DFT results

According to DFT-HSE06, a boron dopant on a carbon site (site 1 of 2) in GeSiC (Cm, No. 8) (1 out of 12) has a density of states within about 0.4 eV of the Fermi energy of 0.069 states/eV per atom.
At the DFT-PBEsol level, the (100) facet of Ru4Rh5 (I4/mmm, No. 139) (d_slab = 8.0 Å) shows a work function φ of 4.54 eV.